Calculated properties

Task: estimate the DFT-PBE result for GeSc$_2$Se$_2$Te$_2$ (I$\bar{4}$m2) ((001) biaxial strain, ε = -1%).
Answer: hole mass (harmonic mean over directions) 0.234 m_e

Task: estimate the DFT-PBEsol result for alpha-cristobalite SiO$_2$ (under an applied pressure of 1.5 GPa).
Answer: lattice constant a 4.897 Å, lattice constant c 6.743 Å, density 2.468 g/cm³, mean distance to the nearest neighbour 1.621 Å, shortest distance from Si to its first shell of neighbours 1.621 Å and longest distance from Si to its first shell of neighbours 1.622 Å
Experimentally, SiO2 (cristobalite, tetragonal, P41212) at ambient pressure has a density of 2.3 g/cm³. Experimentally, SiO2 (low cristobalite, P43212) at ambient pressure has a = 4.97, c = 6.93 Å.

Task: estimate the DFT-PBE result for LuGa$_2$AlO$_6$ (Cm).
Answer: mean electron mass 0.30 electron masses

Task: estimate the DFT-PBE result for K$_2$Se$_3$ (Cmc2$_1$) (-3% biaxial (010) strain at constant perpendicular cell length).
Answer: theoretical band gap 0.70 eV

Q: What does DFT-PBEsol give for B2 TiAl?
A: The volume is 15.7 Å³ per atom.

Task: estimate the DFT-PBEsol result for MgZnO$_2$ (Pmc2$_1$) (uniaxial strain ∥ [100]: +2%) (remark: without LO-TO splitting).
Answer: top optical phonon 544 cm⁻¹

Q: What does B3LYP give for Sc$_2$GaAlO$_6$ (P$\bar{6}$m2) (uniaxial strain ∥ [1$\bar{1}$00]: -1.5%)?
A: The theoretical band gap is 5.37 eV.

Q: What does DFT-PBE give for L12 Ni3Fe (Pm-3m)?
A: The net moment is 1.18 μB per atom.
As measured, it has a saturation moment per atom of 1.22 μB (single crystal, 300 K, atomically ordered, volume magnetization).

Q: What does DFT-PBEsol give for AuSn$_2$Sb$_2$ (C222) (uniaxial strain ∥ [100]: -0.75%)?
A: The density of states within about 0.2 eV of the Fermi level is 0.495 states/eV per atom, the energy relative to the unstrained cell is 0.229 meV/atom and the uniaxial stress, positive in tension is -0.404 GPa.

Q: What does DFT (LDA) give for VPtSe2Te2 (P2/m, #10)?
A: The net moment is 0.21 μB per atom.

Task: estimate the PBE+D3(BJ) result for jadeite (NaAlSi2O6) (C2/c) (+1.5% biaxial strain in the (001) plane).
Answer: theoretical smallest direct gap 5.409 eV

Q: What does SevenNet-0 (machine-learned potential) give for MgZnSn$_2$O$_6$ (R3)?
A: The elastic constant C44 is 38.56 GPa, the Poisson's ratio (Hill average) is 0.340, the longitudinal speed of sound in a polycrystal is 5.961 km/s, the transverse speed of sound in a polycrystal is 2.932 km/s and the elastic Debye temperature is 430.2 K.